formula, symmetry, functional, shear modulus of elasticity [GPa], tensile modulus [GPa], measured
Al5MoO9, P-3, r²SCAN, 150, 375, -
C9Rb, P6/mmm, r²SCAN, 67, 161, -
rhombohedral BTO, R3m, r²SCAN, 52, 137, "BaTiO3 (P4mm): Young's modulus 110 GPa; BaTiO3 (tetragonal, P4mm): shear modulus 67 GPa (polycrystal, 293 K, isotropic average from single-crystal data)"
CaCdHf2O6, R-3, r²SCAN, 57, 151, -
CMn2ScSi, Cmcm, r²SCAN, 86, 218, -
InN3OSn2, R-3m, r²SCAN, 88, 225, -
TeO3 (tellurium trioxide), P6_322, r2SCAN+rVV10, 120, 290, -
CoHfIr3Re3, P-6m2, r²SCAN, 117, 310, -
Hf2MgOs, Fm-3m, r²SCAN, 68, 177, -
YHf6Ru4Al, P4/mmm, r²SCAN, 72, 183, -
ClN3Ta2, C2/m, r²SCAN, 48, 124, -
Al5GaO9, P-3, r²SCAN, 151, 378, -